DFT results

- SnIr2Se5 (P2/m): r2SCAN+rVV10 formation energy -0.46 eV/atom
- tetragonal KNaLaNbO5 (P4/nmm): r2SCAN+rVV10 formation energy -2.97 eV/atom
- monoclinic SmCl2F (C2/c): r2SCAN formation energy -3.25 eV/atom
- tetragonal V2OF5 (P4cc): r2SCAN+rVV10 formation energy -3.14 eV/atom
- Li2CrVO4 (P2/m): r2SCAN+U formation energy -2.44 eV/atom
- rhombohedral RbKO (R-3m): r2SCAN formation energy -1.11 eV/atom
- rhombohedral KInSe2 (R-3m): r2SCAN+rVV10 formation energy -1.06 eV/atom
- c-Na3SbS4: PBE formation energy -0.77 eV/atom
- tetragonal CuGaI4 (I-4): r2SCAN formation energy -0.48 eV/atom
- orthorhombic MnI2 (Pnnm): r2SCAN+U+rVV10 formation energy -0.79 eV/atom [observed: MnI2 (P-3m1): formation enthalpy = -242.7 kJ/mol (298 K)]
- tetragonal Hf2FeCoSb2 (P-4m2): PBE formation energy -0.52 eV/atom
- trigonal YZr5C2N (P3m1): r2SCAN formation energy -0.88 eV/atom